Formula & Space group & System & Theory & Result \\
\hline
Br$_4$SW & P$\bar{1}$, #2 & at the lattice parameters of WSCl$_4$ & MS0 & median optical excitation energy 3.377 eV \\
CKN & Cc, #9 & P = 1.5 GPa & HSE06+BSE & median optical excitation energy 9.902 eV \\
Li2HgSiSSe3 & Cm & - & r2SCAN meta-GGA & median optical excitation energy 5.701 eV \\
CdF$_3$Na & R3c, #161 & ε_[11$\bar{2}$0] = +2%, uniaxial & TASK & median optical excitation energy 16.48 eV \\
AuGa$_2$PSe$_2$ & I$\bar{4}$m2, #119 & - & r2SCAN meta-GGA & median optical excitation energy 3.891 eV \\
GeF4 & I-43m & at 1 GPa & mBJ & median optical excitation energy 17.63 eV \\
pyrite-type GeN$_2$ & - & - & GGA-PBEsol & median optical excitation energy 7.725 eV \\
NiAs-type BaO & P63/mmc & - & r2SCAN meta-GGA & median optical excitation energy 8.052 eV \\
CaF$_4$In$_2$ & I4/mmm, #139 & - & rev-vdW-DF2 & median optical excitation energy 3.316 eV \\
GeH4 & C2/c & - & G0W0+BSE & median optical excitation energy 5.896 eV \\
AsMgP & C222, #21 & - & r2SCAN+rVV10 & median optical excitation energy 4.333 eV \\
C$_2$Mg & P4$_2$/mnm, #136 & (001) in-plane biaxial strain of -0.8% & GGA-PBEsol & median optical excitation energy 6.361 eV; E$_{strained}$ − E$_{unstrained}$ 1.356 meV per atom; mean in-plane stress (negative in compression) -1.981 GPa \\
AsRhS & Pmn2$_1$, #31 & at the lattice parameters of CoAsS & r2SCAN meta-GGA & median optical excitation energy 3.952 eV \\
elpasolite AlH$_6$K$_2$Li & - & - & HSE06+BSE & median optical excitation energy 5.314 eV \\
Ag$_2$GaInO$_4$ & P$\bar{3}$1m, #162 & - & r2SCAN meta-GGA & median optical excitation energy 5.549 eV; ΔE relative to the P$\bar{3}$m1 configuration -29.16 meV per atom \\
HgTe & P3221 & - & WC & median optical excitation energy 2.613 eV \\